DFT results

| crystal | case | method | remark | FS energy vs. lone neutral passivated center and HCl(g) [eV] |
|---|---|---|---|---|
| Si dangling bond back-bonded to three O atoms near the interface of SiO2 on Si0.5Ge0.5(001) strained to Si | 3.6 Å into the amorphous SiO2 from interface 2, total charge 0, reaction: Si-H + HCl → Si-Cl + H2 | HISS | one path at one site in one model; the products have a lower arrangement; not checked against measurements | -0.33 |